Simulation summary

formula	space group	case	method	result
Mo₆RhGa	Pm-3	-	PET-OMat-S (machine-learned potential)	shear modulus (Hill average) 87.13 GPa; Young's modulus (Hill average) 231.6 GPa; elastic constant C11 368.3 GPa; elastic constant C12 154.6 GPa; elastic constant C44 75.99 GPa; highest zone-centre vibration of the computed cell 257.4 cm⁻¹
Hf₂Zr₂RuRh₃	Cm	2/2 SL	PET-OMat-S (machine-learned potential)	shear modulus (Hill average) 58.03 GPa; Young's modulus (Hill average) 156.5 GPa; Poisson's ratio (Hill average) 0.348; longitudinal speed of sound in a polycrystal 4.760 km/s; transverse speed of sound in a polycrystal 2.297 km/s; elastic Debye temperature 293.8 K
LaZrCo₂SiGe	P2/m	1/1 SL	MACE-MPA-0 (machine-learned potential)	shear modulus (Hill average) 59.65 GPa; Young's modulus (Hill average) 151.9 GPa; Poisson's ratio (Hill average) 0.273; longitudinal speed of sound in a polycrystal 5.305 km/s; transverse speed of sound in a polycrystal 2.965 km/s; elastic Debye temperature 372.9 K
Rh4Co2Al3Pt3	Cmmm	1 + 1 superlattice	SevenNet-l3i5 (machine-learned potential)	shear modulus (Hill average) 68.24 GPa; Young's modulus (Hill average) 186.4 GPa; Poisson's ratio (Hill average) 0.366; longitudinal speed of sound in a polycrystal 5.243 km/s; transverse speed of sound in a polycrystal 2.413 km/s; elastic Debye temperature 334.9 K
Mo₂IrCo	I4/mmm	-	PET-OMat-S (machine-learned potential)	shear modulus (Hill average) 120.8 GPa; Young's modulus (Hill average) 315.1 GPa; elastic constant C11 346.8 GPa; elastic constant C12 239.7 GPa; elastic constant C13 203.4 GPa; elastic constant C33 421.6 GPa
Ca2Pd2Al2SiGe	Pm	1 + 1 superlattice	PET-OMat-S (machine-learned potential)	shear modulus (Hill average) 30.44 GPa; Young's modulus (Hill average) 78.97 GPa; Poisson's ratio (Hill average) 0.297; longitudinal speed of sound in a polycrystal 4.874 km/s; transverse speed of sound in a polycrystal 2.619 km/s; elastic Debye temperature 315.9 K
TaMoCu₃Ni₃	P-6m2	1/1 SL	MACE-MPA-0 (machine-learned potential)	shear modulus (Hill average) 57.98 GPa; Young's modulus (Hill average) 156.8 GPa; elastic constant C11 244.9 GPa; elastic constant C12 152.4 GPa; elastic constant C13 121.8 GPa; elastic constant C33 309.1 GPa
Ca₂MoSeO₈	I-4	1/1 SL	PET-OMat-S+D3(BJ) (machine-learned potential)	shear modulus (Hill average) 42.55 GPa; Young's modulus (Hill average) 109.1 GPa; highest zone-centre vibration of the computed cell 823.9 cm⁻¹; Poisson's ratio (Hill average) 0.282; longitudinal speed of sound in a polycrystal 5.817 km/s; transverse speed of sound in a polycrystal 3.204 km/s
Sc₃Hf	P2₁/m	-	PET-OMAD-S (machine-learned potential)	shear modulus (Hill average) 29.29 GPa; Young's modulus (Hill average) 74.96 GPa; highest zone-centre vibration of the computed cell 201.9 cm⁻¹; Poisson's ratio (Hill average) 0.280; longitudinal speed of sound in a polycrystal 4.106 km/s; transverse speed of sound in a polycrystal 2.271 km/s
RhLiZnGa	Pm	1/1 SL	PET-OMAD-S (machine-learned potential)	shear modulus (Hill average) 46.81 GPa; Young's modulus (Hill average) 122.4 GPa; highest zone-centre vibration of the computed cell 468.5 cm⁻¹; Poisson's ratio (Hill average) 0.308; longitudinal speed of sound in a polycrystal 4.722 km/s; transverse speed of sound in a polycrystal 2.488 km/s
Cu₄Ge₂Se₃S₃	Pmm2	1/1 SL	PET-OMAD-S (machine-learned potential)	shear modulus (Hill average) 26.68 GPa; Young's modulus (Hill average) 71.50 GPa; Poisson's ratio (Hill average) 0.340; longitudinal speed of sound in a polycrystal 4.597 km/s; transverse speed of sound in a polycrystal 2.264 km/s; elastic Debye temperature 281.3 K
MgCdScN	P2/c	2/2 SL	PET-MAD-S 1.6 (machine-learned potential)	shear modulus (Hill average) 31.13 GPa; Young's modulus (Hill average) 80.91 GPa; Poisson's ratio (Hill average) 0.299; longitudinal speed of sound in a polycrystal 4.875 km/s; transverse speed of sound in a polycrystal 2.608 km/s; elastic Debye temperature 332.5 K